Calculated properties

β-Ga2O3 (C2/m), (100) surface, 17.9 Å film / DFT-LDA / IP 7.35 eV
GaAl2PAs2 (Cm), point defect Se_{P}, 1 in 6 / r²SCAN+D3(BJ)-ATM (remark: doubtful) / substitution energy E_sub 0.81 eV
KSbS2 (C2/c), (001) surface, 5.8 Å film / r2SCAN meta-GGA / nearest-neighbor distance averaged over all atoms 2.602 Å / slab thickness between the outermost nuclei 3.153 Å / shortest interatomic distance 2.342 Å
Cu3Au-type PtNi3 / DFT (PBE) / a-axis lattice constant 3.656 Å / theoretical density 12.61 g/cc / nearest-neighbor distance averaged over all atoms 2.585 Å / shortest interatomic distance 2.585 Å [experiment: a = 3.65 Å (L1_2)]
ThPdSn (F-43m) / DFT-LDA / computed widest DOS gap near the Fermi level EF 0.335 eV / computed electronic gap between occupied and empty levels 0.335 eV
ordered ZnTe0.75Se0.25 (P-43m) / PET-MAD-S 1.6 (machine-learned potential) / ΔEf -0.65 eV per atom
YCN (C2/m), (010) surface, 7.4 Å film / r2SCAN meta-GGA / surface energy γ 1.30 J/m²
MgSiSb2 (Pna2_1), (010) face, 9.0 Å film / HSE06@PBE / conduction band minimum below the vacuum level 3.93 eV
ordered AlP0.25As0.75 (Cm), (010) face, 7.9 Å film / DFT (PBEsol) / IP 5.61 eV
Mn2ZnAl (P4/mmm), (110) face, 3.8 Å film / DFT-LDA (remark: doubtful: it includes the strain energy of another functional's geometry) / surface energy γ 2.54 J/m²
Be4HfTi3Si4 (P2/m), neutral point defect v_{Si} (site 2 of 2), 24-atom cell / PW91 / density of states within about 0.4 eV of the Fermi energy 0.431 states/eV per atom
In3AlGa2P5As (P1) / DFT (PBE) / mean nearest-neighbour (NN) distance of aluminum for a coordination number of 4 2.411 Å
Ge2SiN4 (R3m) / HSE06@PBE / computed bandgap energy 3.18 eV
HfNbC2 (P3m1) / DFT (PBE) / density of states within about 0.4 eV of the Fermi energy 0.445 states/eV per atom
Sn2Si3Ge5 (Cm), Sb substituting for Ge (site 2 of 5), 1 in 15 / DFT-LDA (remark: doubtful: it includes the strain energy of another functional's geometry) / substitution energy E_sub 0.65 eV
GaAlN2 (Pmc21), (010) surface, 5.4 Å film / PBE0@PBE / computed lowest direct band-gap energy E_dir 4.494 eV